DFT results

With r2SCAN+rVV10, we obtain for S-exchanged, initially bare w-ZnO(10-10) (6.0 O nm⁻² replaced) (simulation cell with a 1.34 nm² cross-section parallel to the surface) (remark: from a provisional projection) an average S–Zn ICOHP of added S bonded to 4 Zn of -1.90 eV and an avg. S-Zn bond order from ICOBI, added S on 4 Zn of 0.31.